Calculated properties

Pd$_{3}$Ag$_{2}$Al in Cmmm, no. 65 by r²SCAN => absorption cross section per unit volume of a small sphere in water from 400 to 700 nm 23 μm²/μm³, absorption cross section per unit volume of a small sphere in water from 700 to 1350 nm 4.7 μm²/μm³
KHoMo$_{2}$O$_{8}$ in Pbcn, no. 60 by r²SCAN => formation energy -2.65 eV atom⁻¹